First-principles data

* SiHCl3 adsorbate on Mo(321): rev-vdW-DF2 (remark: some starts fell apart, so it may be short-lived) shortest bond from adsorbate Cl to surface Mo 2.62 Å, longest Cl-Si bond length within the adsorbate 2.11 Å, Si-H bond length within the adsorbate 1.50 Å
* SiMe3Cl adsorbed on bare β-Mo2N(001), coverage 0.69 per nm², intact: vdW-DF2 (remark: the surface is metastable, as it has a lower form; at best metastable, as a reacted form is lower in r2SCAN+rVV10) shortest bond from adsorbate Cl to surface Mo 2.80 Å